Simulation summary

r2SCAN predicts that Os substituting for Al (Os_Al) in NiAl in Pm-3m has a q_Bader(Os) of -1.36 e, a local magnetic moment on Os of 0 μ_B, a defect relaxation volume of 2.2 Å3, a closest Os-Ni contact of 2.55 Å and a closest Os-Al contact of 2.79 Å.